Simulation summary

1. niobium palladium selenide (Nb₂Pd₃Se₈) in #55, temp. 600 K: r2SCAN median MFP of heat-carrying phonons 38 nm, median group velocity of heat-carrying phonons 1.9 km s⁻¹, median lifetime of heat-carrying phonons 17 ps
2. Ba₂SrTeO₆ in #148: r2SCAN α_e 2.61, electron polaron binding energy 129 meV, m*_pol (electron) 0.81 m0, valence-band Fröhlich constant 7.56, mean polar LO phonon energy 48 meV
3. zinc indium gallium oxide (Zn₃InGaO₆) in #160: r2SCAN position of the strongest Raman peak 638 1/cm, integrated intensity of the strongest Raman line as a percentage of the total 29, Raman scattering efficiency S of the strongest mode 46 ×10⁻⁹ per cm per sr, Raman efficiency summed over all modes 160 ×10⁻⁹ per cm per sr, average electronic contribution to the dielectric constant 4.12
4. Cd₄TeSe₃ in #25: r2SCAN+rVV10 and r2SCAN strongest IR peak position 168 1/cm, infrared intensity I_IR of the strongest IR-active phonon 285 km/mol, total infrared absorption intensity 1219 km/mol, highest polar longitudinal optical phonon frequency 201 1/cm
5. zinc palladium platinum oxide (ZnPdPt₂O₆) in #65: r2SCAN frequency of the highest phonon mode 756 1/cm, highest LO phonon frequency at Γ 739 1/cm, average phonon frequency 391 1/cm, first-moment Debye temperature 751 K, maximum phonon gap 0 1/cm, zero-point energy 72.8 meV/atom
6. Sb2TeS2 in R-3m: r2SCAN+rVV10 and r2SCAN total infrared absorption intensity 7283 km/mol, highest polar longitudinal optical phonon frequency 241 1/cm
7. GaSnSbO₆ in #163, electron transport: HSE06 + spin-orbit coupling peak relaxation-time-normalized power factor at 300 K 2.0 ×10¹⁰ W/(m K² s), peak relaxation-time-normalized power factor at 600 K 5.5 ×10¹⁰ W/(m K² s), peak relaxation-time-normalized power factor at 900 K 9.8 ×10¹⁰ W/(m K² s)
8. copper manganese chromium sulfide (CuMnCrS₄) in #74, temp. 300 K: r2SCAN frequency at 50% cumulative lattice thermal conductivity 50 1/cm, frequency at 90% cumulative lattice thermal conductivity 116 1/cm